Q: What does r²SCAN give for an O atom (bonded to 3 In and 1 Zn; 2.51 Å from the defect) at an O vacancy (charge +2; the missing O was bonded to 3 In; nearest metals In at 2.1 Å, In at 2.3 Å, In at 2.4 Å, In at 3.0 Å and In at 3.2 Å) in amorphous phase of In-Ga-Zn-O with 5:1:6 cation stoichiometry (remark: not checked against measurements; a learned potential made the glass; without the cell's charged background, about 0.2 eV higher per unit of positive charge; with the core hole its sign may differ)?
A: The initial-state contribution to the O 1s binding energy shift from the average over O atoms in the defect-free film is 0.15 eV and the initial-state O 1s core-level binding energy shift relative to the same atom in the defect-free structure is 0.22 eV.

Task: estimate the r²SCAN result for an O atom (bonded to 2 In, 1 Ga and 1 Zn; 2.96 Å from the defect) at an O vacancy holding one H (charge +1; as H on metal; the missing O was bonded to 3 In and 1 Zn; nearest metals In at 2.2 Å, In at 2.5 Å, Zn at 2.5 Å, In at 2.5 Å and In at 3.0 Å) in amorphous In-Ga-Zn oxide (In:Ga:Zn = 1:3:6) (remark: not checked against measurements; a learned potential made the glass; without the cell's charged background, about 0.2 eV higher per unit of positive charge; with the core hole its sign may differ).
Answer: initial-state contribution to the O 1s binding energy shift from the average over O atoms in the defect-free film 0.13 eV and initial-state O 1s core-level binding energy shift relative to the same atom in the defect-free structure 0.17 eV

Task: estimate the r²SCAN result for an O atom (bonded to 4 In; 3.71 Å from the defect) at an O vacancy (charge +2; the missing O was bonded to 3 In; nearest metals In at 2.1 Å, In at 2.2 Å, In at 2.5 Å, In at 3.4 Å and In at 3.8 Å) in amorphous In$_{2}$O$_{3}$ (a-In$_{2}$O$_{3}$) (remark: not checked against measurements; a learned potential made the glass; without the cell's charged background, about 0.2 eV higher per unit of positive charge; with the core hole its sign may differ).
Answer: initial-state contribution to the O 1s binding energy shift from the average over O atoms in the defect-free film -0.17 eV and initial-state O 1s core-level binding energy shift relative to the same atom in the defect-free structure -0.14 eV

Task: estimate the r²SCAN result for an O atom (bonded to 3 Ga; 3.96 Å from the defect) at an O vacancy holding one H (charge +1; as H on metal; the missing O was bonded to 3 Ga; nearest metals Ga at 1.9 Å, Ga at 1.9 Å, Ga at 2.2 Å, Ga at 3.2 Å and Ga at 3.4 Å) in amorphous Ga2O3 (remark: not checked against measurements; a learned potential made the glass; without the cell's charged background, about 0.2 eV higher per unit of positive charge; with the core hole its sign may differ).
Answer: initial-state contribution to the O 1s binding energy shift from the average over O atoms in the defect-free film -0.28 eV and initial-state O 1s core-level binding energy shift relative to the same atom in the defect-free structure -0.23 eV

Q: What does r²SCAN give for an O atom (bonded to 2 Ga and 2 Zn; 3.14 Å from the defect) at interstitial H (charge -1; as H on metal; nearest metals Zn at 1.7 Å, Zn at 1.7 Å, Ga at 2.6 Å, Ga at 3.0 Å and Zn at 3.4 Å) in a-GaZnO (Ga:Zn = 1:1) (remark: not checked against measurements; a learned potential made the glass; the structure isn't a minimum in HSE06; usually not the lowest form at this charge; without the cell's charged background, about 0.2 eV higher per unit of positive charge; with the core hole its sign may differ)?
A: The initial-state contribution to the O 1s binding energy shift from the average over O atoms in the defect-free film is 0.45 eV and the initial-state O 1s core-level binding energy shift relative to the same atom in the defect-free structure is 0.10 eV.

Task: estimate the r²SCAN result for an O atom (bonded to 4 In; 3.31 Å from the defect) at interstitial H (charge +1; as a hydroxyl; nearest metals In at 2.6 Å, In at 2.7 Å, In at 2.8 Å, In at 2.9 Å and In at 3.0 Å) in a-InZnO (In:Zn = 5:1) (remark: not checked against measurements; a learned potential made the glass; without the cell's charged background, about 0.2 eV higher per unit of positive charge; with the core hole its sign may differ).
Answer: initial-state contribution to the O 1s binding energy shift from the average over O atoms in the defect-free film 0.31 eV and initial-state O 1s core-level binding energy shift relative to the same atom in the defect-free structure 0.06 eV

Task: estimate the r²SCAN result for an O atom (bonded to 2 In and 1 Ga; 2.75 Å from the defect) at interstitial H (charge -1; as H on metal; nearest metals In at 1.7 Å, Zn at 2.2 Å, Ga at 3.0 Å, In at 3.1 Å and In at 3.5 Å) in amorphous In-Ga-Zn oxide (In:Ga:Zn = 10:1:1) (remark: not checked against measurements; a learned potential made the glass; usually not the lowest form at this charge; includes a lasting rearrangement of the glass; without the cell's charged background, about 0.2 eV higher per unit of positive charge; with the core hole its sign may differ).
Answer: initial-state contribution to the O 1s binding energy shift from the average over O atoms in the defect-free film 0.09 eV and initial-state O 1s core-level binding energy shift relative to the same atom in the defect-free structure 0.21 eV

Q: What does r²SCAN give for an O atom (bonded to 3 In and 1 Zn; 2.78 Å from the defect) at an O vacancy (charge +2; the missing O was bonded to 2 In, 1 Ga and 1 Zn; nearest metals In at 2.3 Å, In at 2.6 Å, Zn at 2.7 Å, Ga at 2.7 Å and In at 3.4 Å) in amorphous phase of In-Ga-Zn-O with 2:3:1 cation stoichiometry (remark: not checked against measurements; a learned potential made the glass; without the cell's charged background, about 0.2 eV higher per unit of positive charge; with the core hole its sign may differ)?
A: The initial-state contribution to the O 1s binding energy shift from the average over O atoms in the defect-free film is 0.28 eV and the initial-state O 1s core-level binding energy shift relative to the same atom in the defect-free structure is 0.18 eV.

Q: What does r²SCAN give for an O atom (bonded to 1 In and 2 Zn; 3.75 Å from the defect) at an O vacancy (charge 0; the missing O was bonded to 4 Zn; nearest metals Zn at 1.7 Å, Zn at 1.7 Å, Zn at 1.8 Å, Zn at 2.4 Å and Zn at 3.2 Å) in a-InZnO (In:Zn = 1:5) (remark: not checked against measurements; a learned potential made the glass; with the core hole its sign may differ)?
A: The initial-state contribution to the O 1s binding energy shift from the average over O atoms in the defect-free film is -0.33 eV and the initial-state O 1s core-level binding energy shift relative to the same atom in the defect-free structure is -0.04 eV.

Task: estimate the r²SCAN result for an O atom (bonded to 1 In and 3 Zn; 3.53 Å from the defect) at an O vacancy (charge +2; the missing O was bonded to 2 In and 1 Zn; nearest metals In at 2.4 Å, Zn at 2.6 Å, In at 2.8 Å, In at 3.0 Å and In at 3.1 Å) in amorphous In-Zn oxide (In:Zn = 2:1) (remark: not checked against measurements; a learned potential made the glass; without the cell's charged background, about 0.2 eV higher per unit of positive charge; with the core hole its sign may differ).
Answer: initial-state contribution to the O 1s binding energy shift from the average over O atoms in the defect-free film 0.56 eV and initial-state O 1s core-level binding energy shift relative to the same atom in the defect-free structure 0.06 eV

Q: What does r²SCAN give for an O atom (bonded to 2 In and 1 Ga; 3.95 Å from the defect) at interstitial H (charge -1; as H on metal; nearest metals Ga at 1.5 Å, In at 2.0 Å, In at 2.8 Å, Ga at 3.1 Å and In at 3.5 Å) in a-InGaO (In:Ga = 1:1) (remark: not checked against measurements; a learned potential made the glass; usually not the lowest form at this charge; without the cell's charged background, about 0.2 eV higher per unit of positive charge; with the core hole its sign may differ)?
A: The initial-state contribution to the O 1s binding energy shift from the average over O atoms in the defect-free film is -0.40 eV and the initial-state O 1s core-level binding energy shift relative to the same atom in the defect-free structure is -0.28 eV.

Task: estimate the r²SCAN result for an O atom (bonded to 2 In and 1 Ga; to 3 In and 1 Ga without the defect; 2.47 Å from the defect) at interstitial H (charge -1; as a hydroxyl; nearest metals Ga at 2.3 Å, In at 2.4 Å, In at 2.5 Å, In at 2.7 Å and In at 2.8 Å) in amorphous In-Ga oxide (In:Ga = 2:1) (remark: not checked against measurements; a learned potential made the glass; it may ionize in a larger cell; metals trap two of the electrons, and in HSE06 such forms are almost never as stable as charge +1; without the cell's charged background, about 0.2 eV higher per unit of positive charge; with the core hole its sign may differ).
Answer: initial-state contribution to the O 1s binding energy shift from the average over O atoms in the defect-free film 0.10 eV and initial-state O 1s core-level binding energy shift relative to the same atom in the defect-free structure 0.07 eV

Q: What does r²SCAN give for an O atom (bonded to 3 Ga; 3.13 Å from the defect) at interstitial H (charge +1; as a hydroxyl; nearest metals Ga at 2.3 Å, Zn at 2.6 Å, Zn at 2.6 Å, Ga at 3.0 Å and Zn at 3.3 Å) in amorphous Ga-Zn oxide (Ga:Zn = 2:1) (remark: not checked against measurements; a learned potential made the glass; without the cell's charged background, about 0.2 eV higher per unit of positive charge; with the core hole its sign may differ)?
A: The initial-state contribution to the O 1s binding energy shift from the average over O atoms in the defect-free film is 0.65 eV and the initial-state O 1s core-level binding energy shift relative to the same atom in the defect-free structure is 0.06 eV.

Task: estimate the r²SCAN result for an O atom (bonded to 3 In and 1 Zn; 2.96 Å from the defect) (the lower in shift of 2 such) at an O vacancy with one H 3.8 Å away (charge -1; as H on metal; the missing O was bonded to 1 Ga and 2 Zn; the metals nearest to the vacant site are In at 1.6 Å, In at 1.8 Å, Zn at 1.9 Å, Zn at 3.5 Å and In at 3.6 Å) in amorphous phase of In-Ga-Zn-O with 5:1:3 cation stoichiometry (remark: not checked against measurements; a learned potential made the glass; it may ionize in a larger cell; metals trap two of the electrons, and in HSE06 such forms are almost never as stable as charge +1; without the cell's charged background, about 0.2 eV higher per unit of positive charge; with the core hole its sign may differ).
Answer: initial-state contribution to the O 1s binding energy shift from the average over O atoms in the defect-free film -0.08 eV and initial-state O 1s core-level binding energy shift relative to the same atom in the defect-free structure -0.09 eV

Task: estimate the r²SCAN result for an O atom (bonded to 2 Ga and 1 Zn; 3.07 Å from the defect) at interstitial H (charge -1; as a hydroxyl; nearest metals Ga at 2.4 Å, Ga at 2.5 Å, Ga at 2.5 Å, Ga at 2.7 Å and Ga at 2.9 Å) in amorphous Ga-Zn oxide (Ga:Zn = 5:1) (remark: not checked against measurements; a learned potential made the glass; metals trap two of the electrons; includes a lasting rearrangement of the glass; without the cell's charged background, about 0.2 eV higher per unit of positive charge; with the core hole its sign may differ).
Answer: initial-state contribution to the O 1s binding energy shift from the average over O atoms in the defect-free film 0.14 eV and initial-state O 1s core-level binding energy shift relative to the same atom in the defect-free structure -0.31 eV

Task: estimate the r²SCAN result for an O atom (bonded to 1 In and 2 Ga; 3.18 Å from the defect) at an O vacancy (charge 0; the missing O was bonded to 2 Ga and 1 Zn; nearest metals Zn at 1.3 Å, Ga at 1.5 Å, Ga at 2.9 Å, Ga at 3.2 Å and Ga at 3.3 Å) in amorphous phase of In-Ga-Zn-O with 1:4:1 cation stoichiometry (remark: not checked against measurements; a learned potential made the glass; with the core hole its sign may differ).
Answer: initial-state contribution to the O 1s binding energy shift from the average over O atoms in the defect-free film 0.14 eV and initial-state O 1s core-level binding energy shift relative to the same atom in the defect-free structure -0.46 eV

Q: What does r²SCAN give for an O atom (bonded to 1 In, 1 Ga and 1 Zn; 2.90 Å from the defect) at an O vacancy holding two H (charge 0; as two H on metals; the missing O was bonded to 1 In, 1 Ga and 1 Zn; nearest metals Ga at 1.7 Å, Zn at 2.1 Å, In at 2.2 Å, Zn at 3.4 Å and Ga at 3.5 Å) in amorphous phase of In-Ga-Zn-O with 2:1:2 cation stoichiometry (remark: not checked against measurements; a learned potential made the glass; with the core hole its sign may differ)?
A: The initial-state contribution to the O 1s binding energy shift from the average over O atoms in the defect-free film is -0.32 eV and the initial-state O 1s core-level binding energy shift relative to the same atom in the defect-free structure is -0.10 eV.

Task: estimate the r²SCAN result for an O atom (bonded to 3 Ga; 2.31 Å from the defect) at an O vacancy (charge 0; the missing O was bonded to 2 Ga and 1 Zn; nearest metals Zn at 1.5 Å, Ga at 1.9 Å, Ga at 2.4 Å, Ga at 2.9 Å and Zn at 3.2 Å) in amorphous Ga-Zn oxide (Ga:Zn = 1:2) (remark: not checked against measurements; a learned potential made the glass; includes a lasting rearrangement of the glass; with the core hole its sign may differ).
Answer: initial-state contribution to the O 1s binding energy shift from the average over O atoms in the defect-free film 0.78 eV and initial-state O 1s core-level binding energy shift relative to the same atom in the defect-free structure 0.69 eV

Task: estimate the r²SCAN result for an O atom (neighbours Ga at 1.91 Å (which has 5 O), Ga at 1.97 Å (5 O), Ga at 1.97 Å (6 O); 2.43 Å from the defect) at interstitial H (charge -1; as H on metal; nearest metals Zn at 1.6 Å, Ga at 1.8 Å, Ga at 2.6 Å, Ga at 3.2 Å and In at 3.2 Å) in amorphous phase of In-Ga-Zn-O with 1:2:1 cation stoichiometry (remark: not checked against measurements; a learned potential made the glass; usually not the lowest form at this charge; includes a lasting rearrangement of the glass; without the cell's charged background, about 0.2 eV higher per unit of positive charge; with the core hole its sign may differ).
Answer: initial-state contribution to the O 1s binding energy shift from the average over O atoms in the defect-free film -0.47 eV and initial-state O 1s core-level binding energy shift relative to the same atom in the defect-free structure -0.93 eV

Task: estimate the r²SCAN result for an O atom (bonded to 1 Ga and 3 Zn; 3.68 Å from the defect) at interstitial H (charge -1; as a hydroxyl; nearest metals Zn at 2.3 Å, Zn at 2.4 Å, Ga at 2.6 Å, In at 2.6 Å and In at 3.0 Å) in amorphous phase of In-Ga-Zn-O with 1:3:2 cation stoichiometry (remark: not checked against measurements; a learned potential made the glass; metals trap two of the electrons, and in HSE06 such forms are almost never as stable as charge +1; without the cell's charged background, about 0.2 eV higher per unit of positive charge; with the core hole its sign may differ).
Answer: initial-state contribution to the O 1s binding energy shift from the average over O atoms in the defect-free film 0.16 eV and initial-state O 1s core-level binding energy shift relative to the same atom in the defect-free structure 0.27 eV

Task: estimate the r²SCAN result for an O atom (bonded to 1 In and 3 Zn; 3.49 Å from the defect) at interstitial H (charge +1; as a hydroxyl; nearest metals Zn at 2.3 Å, Zn at 2.4 Å, Ga at 2.8 Å, Zn at 3.1 Å and Ga at 3.2 Å) in amorphous phase of In-Ga-Zn-O with 1:1:2 cation stoichiometry (remark: not checked against measurements; a learned potential made the glass; without the cell's charged background, about 0.2 eV higher per unit of positive charge; with the core hole its sign may differ).
Answer: initial-state contribution to the O 1s binding energy shift from the average over O atoms in the defect-free film 0.13 eV and initial-state O 1s core-level binding energy shift relative to the same atom in the defect-free structure 0.14 eV

Q: What does r²SCAN give for an O atom (bonded to 1 In and 3 Zn; 2.88 Å from the defect) at an O vacancy (charge 0; the missing O was bonded to 2 In and 2 Zn; nearest metals Zn at 1.8 Å, In at 2.2 Å, In at 2.2 Å, Zn at 2.4 Å and Zn at 3.1 Å) in a-InZnO (In:Zn = 1:3) (remark: not checked against measurements; a learned potential made the glass; it may ionize in a larger cell; with the core hole its sign may differ)?
A: The initial-state contribution to the O 1s binding energy shift from the average over O atoms in the defect-free film is 0.61 eV and the initial-state O 1s core-level binding energy shift relative to the same atom in the defect-free structure is 0.10 eV.

Task: estimate the r²SCAN result for an O atom (bonded to 2 In and 2 Zn; 3.34 Å from the defect) at an O vacancy (charge +2; the missing O was bonded to 2 In and 2 Zn; nearest metals Zn at 1.7 Å, In at 2.2 Å, In at 2.3 Å, Zn at 2.9 Å and Zn at 3.2 Å) in a-InZnO (In:Zn = 1:2) (remark: not checked against measurements; a learned potential made the glass; without the cell's charged background, about 0.2 eV higher per unit of positive charge; with the core hole its sign may differ).
Answer: initial-state contribution to the O 1s binding energy shift from the average over O atoms in the defect-free film 0.24 eV and initial-state O 1s core-level binding energy shift relative to the same atom in the defect-free structure 0.15 eV

Q: What does r²SCAN give for an O atom (bonded to 3 In and 1 Ga; 2.41 Å from the defect) at an O vacancy holding one H (charge +1; as H on metal; the missing O was bonded to 3 In and 1 Ga; nearest metals Ga at 1.9 Å, In at 2.1 Å, In at 2.3 Å, In at 2.7 Å and In at 3.6 Å) in amorphous In-Ga oxide (In:Ga = 1:2) (remark: not checked against measurements; a learned potential made the glass; without the cell's charged background, about 0.2 eV higher per unit of positive charge; with the core hole its sign may differ)?
A: The initial-state contribution to the O 1s binding energy shift from the average over O atoms in the defect-free film is 0.30 eV and the initial-state O 1s core-level binding energy shift relative to the same atom in the defect-free structure is 0.18 eV.

Q: What does r²SCAN give for an O atom (bonded to 1 In, 1 Ga and 1 Zn; to 1 In and 2 Ga without the defect; 3.69 Å from the defect) at interstitial H (charge +1; as a hydroxyl; nearest metals In at 2.7 Å, Zn at 2.9 Å, In at 3.0 Å, Zn at 3.0 Å and In at 3.0 Å) in amorphous In-Ga-Zn oxide (In:Ga:Zn = 2:2:1) (remark: not checked against measurements; a learned potential made the glass; includes a lasting rearrangement of the glass; without the cell's charged background, about 0.2 eV higher per unit of positive charge; with the core hole its sign may differ)?
A: The initial-state contribution to the O 1s binding energy shift from the average over O atoms in the defect-free film is -0.06 eV and the initial-state O 1s core-level binding energy shift relative to the same atom in the defect-free structure is 0.19 eV.

Q: What does r²SCAN give for an O atom (bonded to 3 In; 3.92 Å from the defect) at interstitial H (charge -1; as H on metal; nearest metals In at 1.8 Å, In at 1.9 Å, Ga at 2.8 Å, In at 3.1 Å and In at 3.4 Å) in a-InGaO (In:Ga = 3:1) (remark: not checked against measurements; a learned potential made the glass; usually not the lowest form at this charge; without the cell's charged background, about 0.2 eV higher per unit of positive charge; with the core hole its sign may differ)?
A: The initial-state contribution to the O 1s binding energy shift from the average over O atoms in the defect-free film is -0.47 eV and the initial-state O 1s core-level binding energy shift relative to the same atom in the defect-free structure is 0.07 eV.

Task: estimate the r²SCAN result for an O atom (bonded to 2 In and 1 Zn; 2.14 Å from the defect) at interstitial H (charge -1; as a hydroxyl; nearest metals Zn at 2.3 Å, Zn at 2.5 Å, In at 2.8 Å, Zn at 3.3 Å and In at 3.3 Å) in amorphous In-Zn oxide (In:Zn = 1:1) (remark: not checked against measurements; a learned potential made the glass; it may ionize in a larger cell; metals trap two of the electrons, and in HSE06 such forms are almost never as stable as charge +1; without the cell's charged background, about 0.2 eV higher per unit of positive charge; with the core hole its sign may differ).
Answer: initial-state contribution to the O 1s binding energy shift from the average over O atoms in the defect-free film -0.36 eV and initial-state O 1s core-level binding energy shift relative to the same atom in the defect-free structure -0.43 eV

Q: What does r²SCAN give for an O atom (neighbours Ga at 1.83 Å (which has 4 O), Ga at 1.84 Å (4 O), In at 2.33 Å (4 O); 3.62 Å from the defect) at an O vacancy (charge 0; the missing O was bonded to 1 In, 1 Ga and 1 Zn; nearest metals Zn at 1.5 Å, In at 1.6 Å, Ga at 2.6 Å, Ga at 3.3 Å and In at 3.7 Å) in InGaZnO$_{4}$ quenched into the amorphous state at 3 K ps⁻¹ (remark: not checked against measurements; a learned potential made the glass; with the core hole its sign may differ)?
A: The initial-state contribution to the O 1s binding energy shift from the average over O atoms in the defect-free film is 0.07 eV and the initial-state O 1s core-level binding energy shift relative to the same atom in the defect-free structure is -0.43 eV.

Task: estimate the r²SCAN result for an O atom (bonded to 3 Ga; 2.61 Å from the defect) at interstitial H (charge +1; as a hydroxyl; nearest metals Ga at 2.3 Å, In at 2.6 Å, Ga at 2.7 Å, In at 2.9 Å and In at 2.9 Å) in a-InGaO (In:Ga = 1:5) (remark: not checked against measurements; a learned potential made the glass; without the cell's charged background, about 0.2 eV higher per unit of positive charge; with the core hole its sign may differ).
Answer: initial-state contribution to the O 1s binding energy shift from the average over O atoms in the defect-free film 0.51 eV and initial-state O 1s core-level binding energy shift relative to the same atom in the defect-free structure 0.05 eV

Task: estimate the r²SCAN result for an O atom (bonded to 2 In and 1 Ga; 3.27 Å from the defect) at an O vacancy holding two H (charge 0; as two H on metals; the missing O was bonded to 2 In and 1 Ga; nearest metals Ga at 2.0 Å, In at 2.0 Å, In at 2.2 Å, Ga at 3.2 Å and Ga at 3.4 Å) in amorphous phase of In-Ga-Zn-O with 3:2:1 cation stoichiometry (remark: not checked against measurements; a learned potential made the glass; with the core hole its sign may differ).
Answer: initial-state contribution to the O 1s binding energy shift from the average over O atoms in the defect-free film -0.43 eV and initial-state O 1s core-level binding energy shift relative to the same atom in the defect-free structure -0.04 eV